* AgAl3As2Se2 in P-4m2: PBEsol, with HSE06's band energies hole transport lifetime τ_tr 32 fs, μ_p ∥ c (uniaxial crystal) 46 cm²/(V s), hole mobility μ_h along the most favorable axis, calculated with full matrix elements 58 cm²/(V s), thermopower magnitude at a hole density of 10¹⁸ cm⁻³ from the same model 460 μV/K, HSE06 valence-band density-of-states mass 0.85 m0, ab-plane electron mobility μ_e for tetragonal, trigonal or hexagonal symmetry 940 cm²/(V s)
* InSbS3 in Pnma: PBEsol, with HSE06's band energies hole transport lifetime τ_tr 10 fs, thermopower magnitude at a hole density of 10¹⁸ cm⁻³ from the same model 590 μV/K, HSE06 valence-band density-of-states mass 3.46 m0, product of the hole mobility and the 3/2 power of the relative DOS effective mass 98 cm²/(V s)
* Al5As3Se3 in Pmm2, #25: PBEsol, with HSE06's band energies hole transport lifetime τ_tr 5 fs, hole mobility μ_h along the most favorable axis, calculated with full matrix elements 21 cm²/(V s), thermopower magnitude at a hole density of 10¹⁸ cm⁻³ from the same model 530 μV/K, HSE06 valence-band density-of-states mass 2.37 m0, weighted electron mobility μ(m*_DOS/m_e)^(3/2) 77 cm²/(V s), product of the hole mobility and the 3/2 power of the relative DOS effective mass 31 cm²/(V s)
* AgAlTe2 in I-42d: PBEsol, with HSE06's band energies hole transport lifetime τ_tr 58 fs, μ_p ∥ c (uniaxial crystal) 260 cm²/(V s), hole mobility μ_h along the most favorable axis, calculated with full matrix elements 260 cm²/(V s), thermopower magnitude at a hole density of 10¹⁸ cm⁻³ from the same model 380 μV/K, HSE06 valence-band density-of-states mass 0.55 m0, ab-plane electron mobility μ_e for tetragonal, trigonal or hexagonal symmetry 1200 cm²/(V s)
* 2H-WS2, carriers: both: PBEsol, with HSE06's band energies hole transport lifetime τ_tr 250 fs, thermopower magnitude at a hole density of 10¹⁸ cm⁻³ from the same model 380 μV/K, acoustic-phonon share of the inverse hole mobility 1/μ_h (nearest 5%) 65 %, HSE06 valence-band density-of-states mass 0.62 m0, ambipolar charge-carrier mobility (μ_amb) 310 cm²/(V s)